YbC₆ in #194 / DFT-r2SCAN / density 5.68 g/cm³ / energy above competing phases 60 meV/atom / cohesive energy 6.88 eV/atom / states at Fermi level 0.25 per eV per atom
PdCl₂ in #51 / DFT-PBE / density 2.72 g/cm³ / cohesive energy 2.72 eV/atom [experiment: PdCl2 (phase not stated): density = 4 g/cm³ (291 K), cohesive energy = 2.83 eV per atom (heats of formation)]
MnCoH₃ in #221 / DFT-r2SCAN / density 5.79 g/cm³ / cohesive energy 3.01 eV/atom / states at Fermi level 0.26 per eV per atom
MgV₂O₄ in #74 / r2SCAN+U / density 4.25 g/cm³ / energy above competing phases 65 meV/atom [experiment: MgV2O4 (spinel, Fd-3m): density = 4.246 g/cm³ (X-ray density)]
BaInS₂Cl in #26 / r2SCAN+rVV10 / density 4.23 g/cm³ / energy above competing phases 52 meV/atom / cohesive energy 4.26 eV/atom
SrCuGe₃ in #107 / DFT-r2SCAN / density 6.15 g/cm³ / energy above competing phases 34 meV/atom / cohesive energy 3.80 eV/atom / states at Fermi level 0.20 per eV per atom
CuThCl6 in C2 / DFT-r2SCAN / density 3.49 g/cm³ / energy above competing phases 81 meV/atom / cohesive energy 3.98 eV/atom
BaRuZnSb₂ in #129 / DFT-r2SCAN / density 6.90 g/cm³ / cohesive energy 3.55 eV/atom / states at Fermi level 0.249 per eV per atom
Hf₃BN in #11 / DFT-PBEsol / density 13.14 g/cm³ / states at Fermi level 0.54 per eV per atom
BaCuSi2O6 in I4/mmm / r2SCAN+rVV10 / density 4.29 g/cm³ / energy above competing phases 6 meV/atom / cohesive energy 6.04 eV/atom
AlPO₄ in #13 / DFT-r2SCAN / density 4.27 g/cm³ / cohesive energy 5.61 eV/atom [experiment: AlPO4 (phase not stated): density = 2.56 g/cm³ (296 K)]
KF3 in R-3m / r2SCAN+rVV10 / density 2.84 g/cm³ / energy above competing phases 9 meV/atom / cohesive energy 2.50 eV/atom